Calculated properties

According to DFT (r2SCAN), Cs2ZnSi (Cmcm) (-3% biaxial strain in the (001) plane, other dimensions held) has a reciprocal of the direction-averaged inverse hole effective mass of 0.510 m₀, a strain energy of 8.404 meV atom⁻¹ and a half-trace of the in-plane stress tensor (compression negative) of -1.285 GPa.

According to vdW-DF, monoclinic Al₃BInP₅ (Cm, No. 8) has a reciprocal of the direction-averaged inverse hole effective mass of 0.348 m₀.

At the DFT-PBEsol level, Ga5AlP2Sb4 (C2) (-1.6% biaxial strain in the (001) plane) shows a reciprocal of the direction-averaged inverse hole effective mass of 0.115 m₀, a strain energy of 4.343 meV atom⁻¹ and a half-trace of the in-plane stress tensor (compression negative) of -1.669 GPa.

According to DFT (r2SCAN), rhombohedral Br₃InK (R3, No. 146) has a reciprocal of the direction-averaged inverse hole effective mass of 1.109 m₀.